hydroxylated anatase TiO2(001) with 4.7 × 10¹⁴ terminal OH cm⁻² and 3.1 × 10¹⁴ adsorbed HCl cm⁻², surface unit cell of 1.28 nm² | r²SCAN+rVV10 | mean Bader charge before modification of surface Ti bonded to 1 Cl of the added atoms 2.31 e | mean Bader charge of surface Ti bonded to 1 added Cl, after modification 2.33 e | pre-modification average Ti–O back-bond distance (bonds that remain unbroken) at surface Ti sites that bind 1 added Cl 1.917 Å | mean bond distance from surface Ti carrying 1 added Cl to its back-bonded O neighbors, intact bonds, after modification 1.958 Å
clean TiN(100) surface after uptake of 8.4 H atoms/nm², surface unit cell of 0.71 nm² | r²SCAN+rVV10 (remark: a rebuilt layer, which a real surface needn't reach) | average Bader atomic charge before the modification, for lifted surface N bonded to 3 of the added H -1.78 e | average Bader atomic charge after the modification, for lifted surface N bonded to 3 of the added H -1.21 e | average pre-modification N–Ti bond distance over the unbroken backbonds of lifted surface N coordinated to 3 added H 2.115 Å | average length of the intact N–Ti back bonds after surface modification (lifted surface N bonded to 3 added H) 2.208 Å